Calculated properties

Q: What does r2SCAN+rVV10 with HSE06 band edges give for the point defect C_P in InP (remark: this method missed its lab check)?
A: The highest stable charge is 0.00 e and the lowest stable charge is -1 e.

Task: estimate the r²SCAN result for Si on Ga's site next to Zn on Ga's site in InGaZnO4 (P2/m) (Ga and Zn ordered in rows, charge 0, C1 symmetry, local vibrational mode: the 2nd highest of 4) (remark: its lab check passed, but had no case like this).
Answer: isotope shift of the harmonic wavenumber (³⁰Si in place of ²⁸Si at the defect's Si) -10.9 cm-1 and isotope shift of the harmonic wavenumber (¹⁸O in place of ¹⁶O at an O 1.64 Å from the defect's Si) -14.8 cm-1